Computed values

Formula & Space group & Case & Functional & Remark & CBM effective mass [mₑ] \\
\hline
orthorhombic ordered SrHf$_{0.5}$Zr$_{0.5}$O$_3$ & Pmm2 & P = 9 GPa & optB88-vdW & doubtful & 0.49 \\